Calculated properties

We ran r²SCAN+rVV10//rev-vdW-DF2 on the reaction BO* → B* + O* on Mo(111) (remark: not checked against measurements) and found that its reaction energy E_rxn, non-interacting separate adsorbates is 0.31 eV.